Relaxed structures from a DFT study of interstitial O at the C core of the basal 30° Shockley partial in SiC (P63mc)

They can include metastable forms and reference structures, such as a clean host or a free molecule. Learned potentials proposed many of the starting structures, and made any amorphous part.

The defect in the dipole's cell (C448OSi448), relaxed in r2SCAN:
897
Lattice="19.1785 -20.1684 -0.681 18.2296 20.1684 0.7312 0 0 12.3107" pbc="T T T"
C 15.382 -0.336 0.024
C 19.05 -2.834 0.14
Si 20.816 -2.2 0.12
C 17.272 -17.958 0.197
Si 20.844 -17.337 0.206
C 15.562 -5.376 0.249
C 20.896 -5.354 0.233
Si 19.105 -4.729 0.215
C 13.737 -2.865 0.224
C 24.431 -2.8 0.177
Si 15.488 -2.223 0.153
Si 26.208 -2.137 0.192
C 10.107 -0.574 0.186
C 15.554 -15.435 0.285
C 20.894 -15.446 0.257
Si 19.119 -14.812 0.263
C 19.144 -12.916 0.29
C 24.509 -12.936 0.323
Si 15.587 -12.289 0.32
Si 20.929 -12.293 0.294
C 15.593 -10.404 0.316
C 20.934 -10.4 0.301
Si 17.37 -9.773 0.296
Si 22.715 -9.764 0.325
C 12.034 -7.893 0.341
C 17.362 -7.88 0.274
C 22.706 -7.862 0.316
Si 15.583 -7.262 0.285
Si 20.919 -7.245 0.278
Si 13.782 -4.759 0.284
Si 24.473 -4.696 0.273
C 13.807 -12.904 0.359
C 10.258 -10.391 0.419
C 26.289 -10.404 0.39
Si 12.038 -9.776 0.365
Si 10.255 -7.289 0.398
Si 26.285 -7.211 0.393
C 10.25 -5.414 0.397
C 26.28 -5.299 0.357
Si 10.213 -2.406 0.406
Si 28.071 -9.767 0.457
C 28.067 -7.854 0.48
Si 8.467 -4.816 0.51
Si 29.895 -4.698 0.544
C 31.673 -5.35 0.599
C 8.454 -2.948 0.579
C 29.94 -2.801 0.603
C 3.216 -2.849 0.673
Si 4.994 -2.23 0.661
Si 31.754 -2.191 0.692
C 5.093 -0.334 0.746
C 31.881 -0.297 0.839
Si 3.335 0.306 0.779
Si 35.422 0.32 0.844
Si 30.143 0.345 0.91
C 3.439 2.196 0.891
C 30.203 2.243 1.024
Si 7.102 2.744 1.008
Si 33.742 2.845 0.963
C 7.113 4.66 1.027
Si 5.32 5.322 0.983
Si 28.481 2.971 1.139
Si 10.7 5.301 1.145
Si 32.019 5.374 1.066
C 10.691 7.215 1.137
Si 7.115 7.859 1.052
C 8.941 2.11 1.167
C 28.492 4.827 1.159
Si 26.711 5.42 1.235
C 26.709 7.297 1.226
Si 12.474 7.853 1.21
Si 28.489 7.904 1.166
C 12.465 9.754 1.219
Si 24.927 10.397 1.222
C 24.929 12.279 1.217
C 24.998 2.252 1.31
Si 12.533 2.794 1.34
C 12.5 4.687 1.252
C 23.182 4.752 1.316
Si 16.075 5.347 1.321
Si 21.404 5.371 1.336
C 16.051 7.244 1.282
C 21.384 7.263 1.305
Si 17.827 7.874 1.302
Si 23.154 7.894 1.28
C 17.818 9.763 1.292
C 23.15 9.774 1.263
Si 14.249 10.39 1.263
Si 19.596 10.396 1.291
C 14.253 12.291 1.284
C 19.603 12.29 1.3
Si 12.473 12.924 1.251
Si 17.827 12.913 1.31
Si 23.156 12.898 1.27
C 17.852 14.803 1.343
C 23.169 14.778 1.305
Si 16.081 15.438 1.342
Si 21.407 15.426 1.341
Si 25.072 0.353 1.43
C 14.346 2.189 1.402
C 19.703 2.214 1.417
Si 17.914 2.834 1.414
Si 23.223 2.864 1.365
C 17.863 4.723 1.35
C 16.132 17.333 1.405
Si 17.922 17.962 1.424
C 18.043 -0.322 1.55
C 23.342 -0.298 1.517
Si 14.473 0.293 1.541
Si 19.797 0.319 1.518
C 18.003 19.857 1.505
C 12.723 -0.356 1.587
Si 9.162 0.243 1.596
C 19.936 -17.961 1.729
Si 18.171 -17.33 1.744
C 16.385 -2.844 1.702
C 21.729 -2.823 1.682
Si 18.143 -2.21 1.663
Si 23.5 -2.182 1.68
C 18.219 -15.44 1.796
Si 16.449 -14.806 1.823
Si 21.797 -14.815 1.806
C 21.822 -12.917 1.832
Si 18.254 -12.291 1.833
C 18.261 -10.402 1.835
Si 20.04 -9.769 1.836
C 14.7 -7.888 1.833
C 20.03 -7.872 1.819
Si 18.247 -7.253 1.806
C 12.911 -5.4 1.843
C 18.223 -5.365 1.765
C 23.581 -5.335 1.814
Si 16.438 -4.738 1.772
Si 21.782 -4.718 1.766
C 27.207 -2.72 1.812
Si 12.84 -2.245 1.759
C 16.473 -12.913 1.851
Si 12.925 -12.275 1.908
Si 23.611 -12.298 1.857
C 12.929 -10.397 1.897
C 23.612 -10.399 1.871
Si 14.706 -9.775 1.858
Si 25.395 -9.76 1.918
C 9.364 -7.894 1.95
C 25.388 -7.847 1.921
Si 12.923 -7.277 1.867
Si 23.597 -7.23 1.859
Si 11.136 -4.802 1.925
Si 27.191 -4.654 1.902
C 11.116 -2.933 1.911
Si 9.366 -9.773 1.966
Si 7.586 -7.284 2.022
Si 28.966 -7.222 2.036
C 7.588 -5.413 2.054
C 28.975 -5.316 2.052
Si 5.828 -4.761 2.112
Si 29.052 -2.159 2.143
Si 32.581 -4.722 2.162
C 5.845 -2.871 2.179
C 32.632 -2.825 2.23
Si 7.608 -2.252 2.162
Si 2.348 -2.211 2.227
Si 34.432 -2.201 2.271
C 2.429 -0.316 2.304
Si 0.673 0.317 2.324
Si 5.967 0.296 2.321
Si 27.635 0.55 2.344
C 7.65 -0.379 2.368
C 34.522 -0.306 2.371
Si 32.763 0.329 2.405
C 29.274 -0.292 2.454
C 6.12 2.177 2.487
C 32.847 2.22 2.497
Si 4.347 2.823 2.453
C 4.398 4.714 2.503
Si 31.094 2.861 2.565
C 31.127 4.75 2.611
Si 8.01 5.315 2.588
C 8.01 7.226 2.599
C 27.62 2.369 2.701
Si 9.831 2.803 2.715
C 9.81 4.691 2.679
Si 29.371 5.418 2.69
C 29.378 7.296 2.697
Si 9.795 7.854 2.667
C 9.788 9.759 2.686
Si 11.571 10.395 2.75
Si 25.852 2.917 2.82
C 25.828 4.791 2.793
Si 13.395 5.332 2.802
Si 24.055 5.396 2.839
C 13.375 7.234 2.764
C 18.72 7.253 2.847
C 24.044 7.281 2.816
Si 15.154 7.866 2.81
Si 20.493 7.882 2.842
Si 25.819 7.903 2.772
C 15.145 9.759 2.808
C 20.485 9.767 2.828
C 25.816 9.777 2.753
Si 16.926 10.393 2.829
Si 22.261 10.398 2.808
C 11.57 12.302 2.775
C 16.932 12.29 2.844
C 22.266 12.285 2.812
Si 15.153 12.916 2.833
Si 20.494 12.911 2.841
C 11.654 2.185 2.89
C 22.355 2.229 2.922
Si 15.238 2.823 2.937
Si 20.575 2.846 2.942
C 15.19 4.713 2.862
C 20.526 4.734 2.886
Si 18.744 5.359 2.883
C 15.178 14.808 2.865
C 20.515 14.798 2.875
Si 18.748 15.434 2.892
C 26.053 -0.247 2.984
Si 22.443 0.334 3.035
C 17.036 2.206 2.963
C 18.795 17.328 2.953
C 15.385 -0.33 3.103
C 20.695 -0.312 3.076
Si 11.836 0.293 3.125
Si 17.138 0.311 3.07
C 19.047 -2.834 3.217
Si 15.485 -2.218 3.23
Si 20.812 -2.199 3.198
C 10.149 -0.382 3.152
C 17.272 -17.957 3.273
Si 20.836 -17.332 3.283
C 20.889 -15.441 3.334
Si 19.115 -14.809 3.34
C 15.561 -5.374 3.326
C 20.895 -5.354 3.311
Si 19.103 -4.729 3.292
C 13.738 -2.859 3.297
C 24.447 -2.787 3.254
Si 26.235 -2.117 3.276
C 15.555 -15.434 3.362
C 13.808 -12.903 3.436
C 19.142 -12.914 3.368
C 24.502 -12.924 3.401
Si 15.587 -12.288 3.397
Si 20.927 -12.29 3.371
C 15.593 -10.403 3.394
C 20.933 -10.399 3.379
Si 12.037 -9.773 3.443
Si 17.37 -9.772 3.373
Si 22.715 -9.764 3.402
C 12.033 -7.891 3.418
C 17.362 -7.879 3.351
C 22.705 -7.863 3.393
Si 15.582 -7.26 3.362
Si 20.918 -7.245 3.356
C 26.282 -5.298 3.433
Si 13.781 -4.751 3.36
Si 24.478 -4.689 3.35
Si 10.216 -2.255 3.432
C 10.257 -10.389 3.497
C 26.289 -10.4 3.468
Si 28.072 -9.764 3.535
Si 10.253 -7.283 3.477
Si 26.285 -7.21 3.47
C 10.248 -5.414 3.474
C 28.067 -7.852 3.557
Si 8.481 -4.78 3.582
Si 29.894 -4.699 3.627
C 8.478 -2.906 3.646
C 31.672 -5.349 3.677
C 29.936 -2.802 3.694
Si 4.987 -2.219 3.741
C 3.212 -2.848 3.752
Si 31.749 -2.187 3.776
C 5.052 -0.326 3.836
C 31.861 -0.293 3.935
Si 3.316 0.313 3.864
Si 35.426 0.321 3.921
Si 8.647 0.26 4.015
Si 30.103 0.353 4.005
C 3.425 2.204 3.967
Si 33.742 2.846 4.04
C 30.206 2.241 4.108
Si 7.046 2.801 4.062
C 7.089 4.696 4.099
Si 5.304 5.342 4.059
Si 32.02 5.375 4.144
Si 7.113 7.864 4.13
C 8.838 2.153 4.159
Si 28.475 2.927 4.225
C 28.487 4.803 4.24
Si 10.71 5.326 4.235
C 10.696 7.231 4.22
Si 28.488 7.907 4.244
C 12.509 4.705 4.34
Si 26.713 5.415 4.314
C 26.711 7.294 4.304
Si 12.477 7.86 4.291
C 12.468 9.759 4.298
C 23.149 9.773 4.34
Si 14.251 10.392 4.341
Si 24.926 10.397 4.301
C 24.927 12.277 4.298
Si 12.473 12.924 4.328
Si 23.156 12.905 4.347
C 24.998 2.261 4.384
Si 12.549 2.811 4.428
Si 23.223 2.865 4.439
C 17.864 4.724 4.429
C 23.182 4.753 4.393
Si 16.076 5.348 4.401
Si 21.404 5.371 4.413
C 16.051 7.245 4.361
C 21.383 7.263 4.383
Si 17.827 7.874 4.38
Si 23.154 7.894 4.357
C 17.818 9.764 4.37
Si 19.596 10.396 4.369
C 14.254 12.293 4.362
C 19.603 12.29 4.379
Si 17.827 12.914 4.388
C 17.852 14.803 4.421
C 23.17 14.787 4.381
Si 16.081 15.438 4.42
Si 21.407 15.429 4.419
Si 25.111 0.369 4.491
C 14.359 2.197 4.485
C 19.703 2.215 4.496
Si 17.915 2.835 4.493
C 16.133 17.333 4.482
Si 17.923 17.963 4.502
C 18.043 -0.321 4.629
C 23.36 -0.289 4.577
Si 14.482 0.3 4.628
Si 19.796 0.319 4.597
C 18.007 19.858 4.583
Si 18.142 -2.209 4.741
C 12.748 -0.345 4.678
C 19.933 -17.96 4.809
Si 18.169 -17.329 4.823
C 18.223 -5.364 4.843
Si 16.438 -4.737 4.848
Si 21.783 -4.716 4.842
C 16.384 -2.844 4.778
C 21.731 -2.82 4.757
Si 12.838 -2.229 4.83
Si 23.504 -2.174 4.752
C 18.217 -15.439 4.874
Si 16.448 -14.806 4.901
Si 21.791 -14.811 4.884
C 16.472 -12.912 4.929
C 21.819 -12.913 4.91
Si 18.253 -12.29 4.911
Si 23.607 -12.292 4.936
C 18.26 -10.402 4.913
C 23.611 -10.395 4.95
Si 14.705 -9.772 4.935
Si 20.039 -9.768 4.914
C 14.698 -7.884 4.91
C 20.03 -7.872 4.896
Si 12.919 -7.269 4.943
Si 18.247 -7.253 4.884
Si 23.598 -7.23 4.935
C 12.906 -5.39 4.917
C 23.582 -5.334 4.888
C 27.198 -2.73 4.894
Si 12.926 -12.274 4.985
C 12.929 -10.396 4.975
Si 9.366 -9.771 5.044
Si 25.394 -9.757 4.996
C 9.364 -7.892 5.028
C 25.388 -7.845 4.999
Si 11.132 -4.764 4.983
Si 27.188 -4.657 4.98
C 11.106 -2.887 4.958
Si 7.588 -7.275 5.095
Si 28.965 -7.223 5.115
C 7.594 -5.401 5.123
C 28.973 -5.32 5.131
Si 5.832 -4.753 5.186
Si 32.583 -4.723 5.239
Si 7.623 -2.245 5.226
Si 29.023 -2.147 5.222
C 5.853 -2.864 5.254
C 32.638 -2.827 5.306
Si 2.349 -2.209 5.306
Si 34.435 -2.201 5.348
C 7.646 -0.363 5.407
C 2.427 -0.314 5.394
C 34.531 -0.306 5.446
Si 0.671 0.318 5.408
Si 5.943 0.301 5.397
C 29.163 -0.262 5.515
Si 32.776 0.331 5.474
Si 4.335 2.83 5.528
C 6.102 2.188 5.554
C 32.851 2.221 5.575
Si 31.098 2.864 5.639
C 4.39 4.721 5.58
Si 9.8 2.747 5.737
C 9.801 4.667 5.733
C 31.129 4.752 5.688
Si 8.007 5.318 5.66
C 8.01 7.229 5.676
Si 9.795 7.86 5.746
C 27.592 2.372 5.775
Si 29.373 5.421 5.759
C 13.377 7.235 5.847
C 29.379 7.297 5.772
Si 25.819 7.903 5.849
C 9.788 9.763 5.766
C 25.817 9.777 5.831
Si 11.571 10.396 5.828
C 11.636 2.168 5.947
Si 25.837 2.928 5.894
C 15.192 4.714 5.944
C 25.822 4.797 5.872
Si 13.398 5.332 5.886
Si 24.051 5.399 5.917
C 18.721 7.253 5.925
C 24.043 7.282 5.894
Si 15.156 7.867 5.89
Si 20.494 7.882 5.92
C 15.145 9.76 5.886
C 20.486 9.768 5.906
Si 16.926 10.393 5.907
Si 22.262 10.4 5.885
C 11.57 12.303 5.853
C 16.932 12.29 5.922
C 22.267 12.288 5.889
Si 15.153 12.916 5.911
Si 20.494 12.913 5.918
C 15.179 14.807 5.943
C 25.947 -0.284 6.04
C 17.038 2.206 6.044
C 22.359 2.229 6
Si 15.241 2.824 6.018
Si 20.577 2.846 6.02
C 20.528 4.734 5.964
Si 18.745 5.359 5.961
C 20.516 14.799 5.953
Si 18.749 15.435 5.971
C 18.795 17.329 6.032
Si 22.455 0.335 6.104
Si 27.59 0.553 6.138
C 15.395 -0.332 6.184
C 20.704 -0.312 6.151
Si 11.79 0.268 6.185
Si 17.143 0.31 6.151
C 19.049 -2.834 6.294
C 24.431 -2.8 6.332
Si 15.486 -2.22 6.307
Si 20.815 -2.199 6.274
Si 26.207 -2.137 6.347
C 17.273 -17.957 6.354
Si 20.837 -17.333 6.362
C 15.555 -15.434 6.441
C 20.889 -15.442 6.412
Si 19.115 -14.809 6.419
C 19.142 -12.914 6.446
Si 20.927 -12.29 6.449
C 17.362 -7.88 6.429
Si 15.582 -7.26 6.439
Si 20.918 -7.244 6.434
C 15.562 -5.375 6.403
C 20.896 -5.353 6.388
Si 13.782 -4.753 6.432
Si 19.104 -4.729 6.369
Si 24.472 -4.696 6.428
C 13.738 -2.864 6.37
C 10.213 -0.462 6.435
C 13.807 -12.903 6.514
C 24.501 -12.922 6.478
Si 15.586 -12.288 6.475
C 15.593 -10.403 6.471
C 20.933 -10.398 6.457
C 26.288 -10.4 6.546
Si 12.037 -9.772 6.519
Si 17.37 -9.772 6.451
Si 22.715 -9.762 6.481
C 12.034 -7.889 6.495
C 22.706 -7.861 6.471
Si 10.256 -7.275 6.549
Si 26.284 -7.21 6.549
C 10.254 -5.4 6.545
C 26.28 -5.298 6.512
Si 10.231 -2.244 6.52
C 10.258 -10.39 6.574
Si 28.071 -9.764 6.614
C 28.067 -7.853 6.636
Si 8.483 -4.775 6.651
Si 29.895 -4.698 6.7
C 8.485 -2.908 6.716
C 31.673 -5.349 6.754
C 3.22 -2.846 6.83
C 29.94 -2.8 6.759
Si 4.999 -2.22 6.817
Si 31.754 -2.191 6.847
C 5.078 -0.327 6.933
Si 8.673 0.258 6.897
C 31.881 -0.297 6.994
Si 3.329 0.312 6.951
Si 35.423 0.321 7.002
C 3.426 2.203 7.047
Si 30.143 0.344 7.065
Si 7.044 2.801 7.122
Si 33.742 2.845 7.119
Si 5.302 5.344 7.134
C 8.827 2.147 7.192
C 30.204 2.243 7.179
C 7.085 4.697 7.173
Si 32.019 5.375 7.222
Si 7.112 7.864 7.207
Si 28.481 2.971 7.294
C 28.492 4.827 7.314
Si 10.704 5.311 7.295
C 10.694 7.222 7.293
Si 28.489 7.905 7.321
C 12.5 4.683 7.419
Si 26.711 5.42 7.391
C 16.053 7.245 7.44
C 26.71 7.297 7.382
Si 12.475 7.858 7.369
Si 23.154 7.895 7.435
C 12.466 9.757 7.376
C 17.818 9.764 7.447
C 23.15 9.774 7.417
Si 14.25 10.391 7.419
Si 19.596 10.397 7.447
Si 24.927 10.399 7.377
C 14.254 12.292 7.44
C 24.929 12.281 7.373
Si 12.473 12.924 7.406
Si 23.158 12.907 7.423
C 24.998 2.252 7.465
Si 12.528 2.781 7.486
Si 23.223 2.864 7.52
C 17.865 4.724 7.508
C 23.182 4.752 7.471
Si 16.077 5.348 7.48
Si 21.404 5.371 7.492
C 21.384 7.263 7.461
Si 17.828 7.874 7.458
C 19.602 12.29 7.456
Si 17.827 12.914 7.466
C 17.851 14.803 7.499
C 23.174 14.79 7.457
Si 16.08 15.438 7.498
Si 21.41 15.43 7.496
Si 25.072 0.352 7.585
C 14.35 2.189 7.562
C 19.705 2.214 7.574
Si 17.917 2.835 7.571
C 16.132 17.334 7.561
Si 17.921 17.963 7.581
C 18.048 -0.322 7.708
C 23.341 -0.298 7.672
Si 14.497 0.294 7.707
Si 19.8 0.319 7.675
C 18.004 19.859 7.666
C 21.729 -2.823 7.837
Si 18.144 -2.21 7.819
Si 23.5 -2.182 7.835
C 12.771 -0.366 7.752
C 19.939 -17.961 7.889
Si 18.172 -17.33 7.902
C 18.223 -5.365 7.92
Si 16.438 -4.739 7.925
Si 21.781 -4.718 7.921
C 16.386 -2.845 7.856
Si 12.856 -2.248 7.907
C 18.219 -15.44 7.953
Si 16.449 -14.806 7.979
Si 21.794 -14.815 7.961
C 16.473 -12.913 8.006
C 21.82 -12.916 7.987
Si 18.254 -12.291 7.989
Si 23.607 -12.293 8.013
C 18.261 -10.403 7.991
C 23.61 -10.396 8.028
Si 14.706 -9.774 8.013
Si 20.04 -9.769 7.992
C 14.7 -7.887 7.988
C 20.03 -7.873 7.974
Si 12.922 -7.274 8.02
Si 18.247 -7.253 7.962
Si 23.597 -7.23 8.015
C 12.912 -5.396 7.994
C 23.581 -5.335 7.969
C 27.207 -2.72 7.968
Si 12.925 -12.275 8.063
C 12.929 -10.396 8.052
Si 9.367 -9.771 8.119
Si 25.394 -9.759 8.075
C 9.366 -7.891 8.101
C 25.388 -7.847 8.077
Si 11.139 -4.786 8.063
Si 27.191 -4.653 8.058
C 11.117 -2.91 8.055
Si 7.59 -7.277 8.17
Si 28.965 -7.222 8.192
C 7.597 -5.402 8.196
C 28.975 -5.316 8.208
Si 5.837 -4.754 8.262
Si 32.581 -4.722 8.318
C 5.87 -2.861 8.332
Si 7.646 -2.24 8.278
Si 29.052 -2.159 8.299
C 32.632 -2.825 8.386
Si 2.35 -2.21 8.382
Si 34.431 -2.201 8.427
C 7.77 -0.35 8.428
C 2.434 -0.316 8.473
C 34.521 -0.306 8.527
Si 0.676 0.317 8.487
Si 6.011 0.293 8.48
Si 27.635 0.55 8.499
C 29.274 -0.292 8.609
Si 32.763 0.329 8.56
C 6.115 2.182 8.627
Si 4.343 2.823 8.604
C 32.847 2.22 8.653
Si 31.094 2.861 8.72
C 4.394 4.716 8.658
Si 8 5.316 8.734
Si 9.774 2.763 8.77
C 9.799 4.665 8.801
C 31.127 4.75 8.767
Si 29.372 5.418 8.845
C 8.009 7.226 8.752
Si 9.794 7.851 8.822
C 9.788 9.757 8.843
C 27.62 2.369 8.857
C 25.828 4.791 8.948
C 13.374 7.228 8.922
C 29.378 7.296 8.852
Si 25.819 7.903 8.927
C 25.817 9.778 8.907
Si 11.57 10.394 8.906
C 11.569 12.302 8.931
C 11.593 2.105 9.022
Si 25.852 2.917 8.975
C 15.19 4.711 9.02
C 20.528 4.734 9.042
Si 13.393 5.324 8.958
Si 18.746 5.359 9.039
Si 24.055 5.396 8.994
C 18.721 7.253 9.003
C 24.044 7.281 8.971
Si 15.154 7.864 8.967
Si 20.494 7.882 8.998
C 15.143 9.758 8.963
C 20.486 9.768 8.983
Si 16.925 10.393 8.985
Si 22.261 10.399 8.961
C 16.931 12.29 8.999
C 22.266 12.286 8.963
Si 15.152 12.915 8.988
Si 20.494 12.912 8.994
C 15.178 14.807 9.021
C 20.515 14.799 9.028
Si 18.749 15.435 9.047
C 26.053 -0.247 9.139
C 17.036 2.205 9.121
C 22.356 2.229 9.078
Si 15.237 2.821 9.092
Si 20.577 2.846 9.099
C 18.796 17.329 9.108
C 20.697 -0.312 9.233
Si 11.846 0.229 9.224
Si 17.148 0.309 9.231
Si 22.444 0.334 9.191
C 15.401 -0.335 9.266
C 17.273 -17.957 9.43
Si 20.847 -17.337 9.443
Si 19.104 -4.73 9.448
C 19.048 -2.835 9.373
C 24.447 -2.787 9.409
Si 15.493 -2.224 9.387
Si 20.813 -2.2 9.353
Si 26.235 -2.117 9.431
C 15.555 -15.434 9.518
C 20.895 -15.446 9.492
Si 19.119 -14.812 9.497
C 19.144 -12.916 9.524
Si 20.929 -12.293 9.528
C 15.594 -10.404 9.549
C 20.934 -10.401 9.536
Si 17.371 -9.773 9.529
C 17.363 -7.881 9.507
C 22.705 -7.863 9.55
Si 15.584 -7.263 9.517
Si 20.918 -7.245 9.512
C 15.564 -5.378 9.482
C 20.895 -5.354 9.467
Si 13.786 -4.76 9.512
Si 24.478 -4.69 9.506
C 13.744 -2.871 9.454
O 10.319 -0.588 9.459
C 13.808 -12.903 9.591
C 24.501 -12.924 9.555
Si 15.587 -12.289 9.553
C 26.289 -10.404 9.624
Si 12.038 -9.775 9.597
Si 22.715 -9.765 9.56
C 12.035 -7.892 9.573
Si 10.256 -7.288 9.628
Si 26.285 -7.211 9.625
C 10.255 -5.415 9.624
C 26.282 -5.299 9.588
Si 10.261 -2.351 9.6
C 10.257 -10.388 9.651
Si 28.071 -9.767 9.69
C 28.067 -7.854 9.713
Si 8.487 -4.795 9.721
C 31.672 -5.35 9.833
Si 29.894 -4.699 9.782
C 8.499 -2.902 9.787
C 29.936 -2.803 9.849
C 3.219 -2.849 9.903
Si 4.998 -2.231 9.888
Si 31.748 -2.187 9.932
Si 8.67 0.344 9.944
C 5.105 -0.338 10.001
Si 3.344 0.305 10.024
C 31.86 -0.293 10.09
Si 35.424 0.321 10.077
C 3.444 2.195 10.129
Si 30.102 0.353 10.16
C 8.817 2.186 10.238
Si 7.04 2.809 10.189
Si 33.742 2.846 10.196
Si 5.304 5.343 10.213
C 30.206 2.241 10.263
C 7.084 4.699 10.253
Si 32.021 5.374 10.299
Si 7.113 7.859 10.286
Si 28.475 2.927 10.381
C 28.487 4.803 10.395
Si 10.695 5.288 10.379
C 10.689 7.206 10.373
Si 12.472 7.851 10.445
Si 28.488 7.907 10.399
C 24.929 12.278 10.448
C 24.998 2.261 10.539
C 12.495 4.67 10.485
C 23.182 4.753 10.548
Si 26.713 5.415 10.469
C 16.052 7.243 10.516
C 21.384 7.263 10.538
C 26.711 7.295 10.459
Si 17.828 7.874 10.535
Si 23.154 7.894 10.512
C 12.464 9.753 10.453
C 17.818 9.763 10.525
C 23.15 9.774 10.494
Si 14.248 10.389 10.496
Si 19.596 10.396 10.524
Si 24.927 10.397 10.454
C 14.253 12.29 10.517
C 19.603 12.29 10.533
Si 12.472 12.923 10.484
Si 17.827 12.913 10.543
Si 23.156 12.9 10.496
C 23.17 14.78 10.526
Si 25.112 0.369 10.646
C 14.341 2.183 10.633
Si 12.521 2.772 10.565
Si 17.915 2.834 10.649
Si 23.224 2.865 10.595
C 17.864 4.724 10.585
Si 16.076 5.347 10.556
Si 21.405 5.371 10.569
C 17.852 14.803 10.576
Si 16.081 15.437 10.575
Si 21.407 15.426 10.571
C 16.133 17.333 10.637
C 23.361 -0.289 10.733
C 19.704 2.214 10.652
Si 17.922 17.962 10.657
C 18.004 19.857 10.74
C 12.725 -0.374 10.805
C 18.047 -0.322 10.788
Si 14.481 0.29 10.772
Si 19.799 0.319 10.755
C 16.387 -2.847 10.937
C 21.732 -2.82 10.912
Si 18.145 -2.211 10.898
Si 23.504 -2.174 10.908
C 19.939 -17.963 10.965
Si 18.172 -17.331 10.978
C 18.22 -15.442 11.03
Si 21.802 -14.822 11.041
Si 18.247 -7.254 11.04
C 18.223 -5.366 10.999
C 23.582 -5.335 11.044
Si 16.439 -4.74 11.005
Si 21.783 -4.717 10.997
C 27.198 -2.731 11.049
Si 12.854 -2.261 10.988
Si 16.449 -14.807 11.057
C 16.473 -12.913 11.084
C 21.824 -12.921 11.066
Si 12.926 -12.275 11.14
Si 18.255 -12.292 11.066
Si 23.611 -12.298 11.093
C 12.929 -10.397 11.13
C 18.261 -10.403 11.068
C 23.612 -10.399 11.107
Si 14.706 -9.775 11.091
Si 20.04 -9.77 11.069
C 14.701 -7.888 11.066
C 20.03 -7.873 11.052
Si 12.923 -7.278 11.099
Si 23.598 -7.231 11.091
C 12.912 -5.4 11.075
Si 11.137 -4.805 11.145
Si 27.188 -4.657 11.136
C 11.112 -2.92 11.135
Si 9.366 -9.774 11.198
Si 25.395 -9.76 11.152
C 9.365 -7.895 11.181
C 25.388 -7.847 11.154
Si 7.589 -7.283 11.246
Si 28.965 -7.224 11.27
C 7.592 -5.406 11.271
C 28.973 -5.321 11.286
Si 5.816 -4.785 11.339
Si 32.583 -4.723 11.394
C 5.828 -2.908 11.404
Si 7.593 -2.376 11.374
Si 29.023 -2.147 11.378
C 7.711 -0.518 11.439
C 32.637 -2.828 11.461
Si 2.351 -2.212 11.458
Si 34.434 -2.201 11.502
C 2.433 -0.318 11.541
Si 6.02 0.281 11.541
C 34.528 -0.307 11.601
C 9.068 -0.154 11.633
Si 0.674 0.315 11.56
Si 32.775 0.331 11.629
C 29.162 -0.262 11.67
C 6.168 2.159 11.719
C 32.85 2.221 11.73
Si 4.367 2.81 11.692
C 4.407 4.704 11.738
Si 31.098 2.864 11.794
C 31.128 4.752 11.843
Si 8.007 5.299 11.818
C 8.011 7.216 11.832
C 27.592 2.372 11.93
Si 9.797 2.697 11.907
C 9.794 4.629 11.895
Si 29.373 5.421 11.914
C 29.378 7.297 11.927
Si 9.793 7.849 11.899
C 9.787 9.756 11.919
Si 25.838 2.928 12.05
C 25.823 4.798 12.027
Si 13.392 5.322 12.031
C 13.374 7.226 11.996
C 24.042 7.283 12.049
Si 15.153 7.863 12.043
Si 25.818 7.902 12.004
C 15.143 9.757 12.041
C 25.817 9.777 11.985
Si 11.569 10.393 11.983
Si 22.262 10.398 12.039
C 11.569 12.3 12.008
C 22.267 12.286 12.042
C 11.624 2.125 12.1
C 15.188 4.709 12.094
C 20.528 4.734 12.119
Si 18.746 5.359 12.116
Si 24.051 5.399 12.072
C 18.721 7.253 12.08
Si 20.494 7.882 12.075
C 20.486 9.768 12.061
Si 16.925 10.392 12.062
C 16.931 12.289 12.077
Si 15.153 12.914 12.066
Si 20.495 12.911 12.072
C 15.179 14.806 12.098
C 20.517 14.798 12.106
Si 18.749 15.434 12.125
C 25.947 -0.284 12.196
C 17.032 2.204 12.195
C 22.359 2.229 12.155
Si 15.233 2.819 12.168
Si 20.578 2.846 12.176
C 18.796 17.328 12.185
C 20.705 -0.312 12.308
Si 11.814 0.238 12.317
Si 17.137 0.309 12.304
Si 22.456 0.335 12.26
Si 27.59 0.554 12.294
